When ordered In0.8Ga0.2As0.6Sb0.4 in Cm is calculated with r2SCAN meta-GGA, the lattice constant a is 14.55 Å, the lattice constant b is 4.380 Å, the lattice constant c is 10.72 Å, the density is 5.565 g/cm³, the mean distance to the nearest neighbour is 2.621 Å and the β of the conventional cell is 119.4 °. When PbSn5Se6 in C2/m is calculated with r2SCAN meta-GGA, the lattice constant a is 7.403 Å, the lattice constant b is 12.81 Å, the lattice constant c is 7.399 Å, the density is 6.397 g/cm³, the mean distance to the nearest neighbour is 2.991 Å and the β of the conventional cell is 109.5 °. When Ca3Al2O6 in I4/mmm is calculated with r2SCAN meta-GGA, the lattice constant a is 3.655 Å, the lattice constant c is 18.89 Å, the density is 3.556 g/cm³ and the mean distance to the nearest neighbour is 1.958 Å. Experimentally, Ca3Al2O6 (Pa-3) has a density of 3.03 g/cm³. When NiCuSn4 in P4/mmm is calculated with r2SCAN meta-GGA, the lattice constant a is 4.458 Å, the lattice constant c is 6.368 Å, the density is 7.834 g/cm³, the mean distance to the nearest neighbour is 2.724 Å and the mean distance from Cu to its 8 nearest neighbours is 2.762 Å.